DFT results

hybrid DFT (HSE06) predicts that CaAl2C2 (P-3m1) has a calculated lowest direct bandgap of 2.76 eV.